AuSbO4 [No. 82] | mBJ (remark: doubtful) | hole effective mass (harmonic mean over directions): 3.073 mₑ
YRh3Sn2 [No. 183] | PBEsol | B_0: 136 GPa
BaSr3Cu4Sb4 [No. 12] | r2SCAN | wavenumber of the lowest-lying optical phonon at the Brillouin zone centre (negative if imaginary): 62.44 cm^-1
Cs2KCo3Se6 [C2/m], +2.4% biaxial strain in the (100) plane, other dimensions held | PBEsol | wavenumber of the lowest-lying optical phonon at the Brillouin zone centre (negative if imaginary): 35.04 cm^-1
HfZr2TiN4 [No. 25] | r2SCAN | density of electronic states g(E) within roughly 0.2 eV on either side of the Fermi level: 0.359 states/eV per atom
RbCaSbI6 [No. 149] | RS-DDH | calculated E_g^dir: 3.959 eV
InGaSSe2 [No. 9], -1.5% biaxial strain in the (010) plane | vdW-DF | V/N: 28.5 Å³/atom
ordered Zn0.75Cd0.25Se [No. 38] | PBEsol+D3 | V/N: 24.9 Å³/atom